Calculated properties

[r2SCAN meta-GGA] Au3Zn8 (space group C2/m): volume per atom = 15 Å³/atom
[r2SCAN meta-GGA] Sr2Pd6BSi (space group C2/m), neutral O interstitial, 30-atom cell: density of electronic states g(E) within roughly 0.4 eV on either side of the Fermi level = 0.352 states/eV per atom
[r2SCAN meta-GGA] La5Ir2 (space group C2/c), (001) surface, 10.9 Å film: γ_surf = 1.0 J m-2
[HSE06 hybrid DFT] Cs2PbBrI3 (space group Immm), (100) face, 8.8 Å thin film: IP = 5.5 eV
[r²SCAN+SOC] RuSn5Pb3 (space group P-62m) (remark: doubtful: the cell and its end members may not have kept one structure): E_mix (ref. RuSn8 and RuPb8, both P-62m) = -5.964 meV/atom
[optPBE-vdW] ordered In0.6Ga0.4P0.2As0.8 (space group Cm), (010) face, 4.2 Å thin film (remark: doubtful: it includes the strain energy of another functional's geometry): γ_surf = 0.5 J m-2
[r2SCAN meta-GGA] Mn2Fe3Ga3 (space group Pmmm), neutral Fe vacancy (site 1 of 3), 32-atom cell: average nearest-neighbor outward relaxation at the defect site = -0.018 Å, largest host-atom relaxation distance = 0.046 Å
[HSE06 hybrid DFT] Cd3STe2 (space group P3m1), (11-20) face, 11.1 Å thin film: IP = 5.9 eV
[PET-OMAD-S (machine-learned potential)] GaSn7Si6Ge10 (space group P1), middle pair: pair interaction energy E_int (negative values indicate attraction) = 0.157 eV
[HSE06 hybrid DFT] La2BiFeO6 (space group R3), neutral Bi-on-La antisite (site 2 of 2), 30 atoms per supercell: average nearest-neighbor outward relaxation at the defect site = -0.024 Å, largest host-atom relaxation distance = 0.143 Å
[r²SCAN+rVV10] AuCoO2 (space group R-3m), (11-20) surface, 10.0 Å film: largest local magnetic moment (spin contribution) = 2.633 Bohr magnetons
[HISS] NaCuZrTe3 (space group Pnma): calculated energy gap = 0.9 eV